Computed values

compound	case	method	remark	⁶⁷Zn NQCC (C_Q) [MHz]
non-crystalline InGaZnO4 formed by cooling at 270 kelvin per picosecond	Zn atom (bonded to 4 O at 1.92 to 2.03 Å), quenched structure 3, no defects	r2SCAN with semicore states	such values missed their lab check; a learned potential made the glass	20.8